[r²SCAN] Ag2InBi3 (Amm2), +1.5% biaxial strain in the (001) plane, other dimensions held: DOS within ~0.2 eV of E_F = 0.404 states/eV per atom